Simulation summary

ωB97X-D3(BJ) run on the gas-phase protolysis Sc(MeCp)3 + HI → Sc(MeCp)2I + MeCpH, MeCpH: 1-methylcyclopentadiene finished: length of the reacting Sc–C bond in the first reactant = 2.50 Å, Sc–C Mayer bond order in the first reactant (reacting bond) = 1.63, first reactant's Hirshfeld charge on scandium = 0.42 e, length of the reacting H–I bond in the second reactant = 1.61 Å, Mayer bond order of the second reactant's reacting hydrogen–iodine bond = 0.99